Calculated properties

amorphous InZnO_x (In/Zn = 1/2), In atom (bonded to 5 O at 2.04 to 2.47 Å), quenched sample no. 4, free of defects; HSE06 on r²SCAN geometries (remark: such values missed their lab check, which had only other elements; a learned potential made the glass); quadrupole coupling C_Q of ¹¹⁵In 197 MHz
amorphous In-Ga-Zn oxide (In:Ga:Zn = 3:2:1), In atom (bonded to 5 O; 3.17 Å from the defect) at interstitial H (charge -1; as a hydroxyl; nearest metals Ga at 2.4 Å, In at 2.8 Å, In at 3.0 Å, In at 3.2 Å and Ga at 3.2 Å); LAK on r²SCAN geometries (remark: such values missed their lab check, which had only other elements; a learned potential made the glass; it may ionize in a larger cell; metals trap two of the electrons, and in HSE06 such forms are almost never as stable as charge +1; includes a lasting rearrangement of the glass); quadrupole coupling C_Q of ¹¹⁵In 203 MHz
amorphous In-Zn oxide (In:Zn = 1:5), In atom (with a share of the trapped electrons; neighbours O at 2.14, 2.20, 2.33, 2.37 and 2.43 Å; nearest metal Zn at 2.90 Å; 1.94 Å from the defect) at an O vacancy (charge 0; the missing O was bonded to 2 In and 2 Zn; nearest metals Zn at 1.7 Å, In at 1.9 Å, In at 2.3 Å, Zn at 2.3 Å and Zn at 2.9 Å); HSE06 on r²SCAN geometries (remark: such values missed their lab check, which had only other elements; a learned potential made the glass; it may ionize in a larger cell); quadrupole coupling C_Q of ¹¹⁵In 134 MHz; field-gradient asymmetry η 0.18
amorphous InZnO_x (In/Zn = 5/1), In atom (bonded to 6 O; 2.69 Å from the defect) at interstitial H (charge +1; as a hydroxyl; nearest metals In at 2.7 Å, Zn at 2.7 Å, In at 2.8 Å, In at 2.9 Å and In at 3.2 Å); HSE06 on r²SCAN geometries (remark: such values missed their lab check, which had only other elements; a learned potential made the glass; includes a lasting rearrangement of the glass); quadrupole coupling C_Q of ¹¹⁵In -187 MHz